Simulation summary

formula	case	theory	remark	transition state (TS) energy with the non-interacting neutral passivated defect and HCl gas molecule as the reference [eV]	final-state energy minus the summed energies of the separate neutral passivated site and gas-phase HCl molecule [eV]	ΔE(∞), reactants and products each at infinite separation [eV]
near-interface Ge dangling bond with three O back-bonds at GeO2/Ge(001)	3.7 Å into the amorphous GeO2 from interface 2, total charge 0, reaction: Ge-H + HCl → Ge-Cl + H2	RPBE	one path at one site in one model; an end point may not be fully relaxed; not checked against measurements	2.86	1.20	0.62
a Si dangling bond (backed by two Si and one O) near the interface of SiO2 on Si(001)	1.2 Å into the Si from interface 1, total charge 0, reaction: Si-H + HCl → Si-Cl + H2	r2SCAN+rVV10	one path at one site in one model; not checked against measurements	1.12	-1.12	-1.00